a-Al₀.₉Y₀.₁O₁.₅–SiGe interface | DFT-r2SCAN (remark: a learned potential made the glass; this method failed its lab check) | insulator density 3.251 g/cm³ | insulator's optical permittivity 2.806
B-tantalum(V) oxide, vanadium-on-tantalum substitution | DD-RSH-CAM | zero phonon line (hole capture at charge -2) 3.35 eV | relaxation energy (hole capture at charge -2) 1.36 eV | mean phonon energy (hole capture at charge -2) 84 meV | lower bound on the Huang Rhys factor (hole capture at charge -2) 16.2 | classical barrier to nonradiative capture (hole capture at charge -2) 0.72 eV | emission peak if radiative (hole capture at charge -2) 1.99 eV
WMo₂O₆ in No. 136 | r2SCAN + spin-orbit coupling | orbital moments (spins along c, Mo) -0.065 μB | orbital moments (spins along a, Mo) -0.065 μB
In₆WO₁₂ in No. 148, tungsten-on-indium antisite defect | r2SCAN with HSE06 band edges (remark: further charges may be stable) | transition level below conduction band (+3/+2) 0.66 eV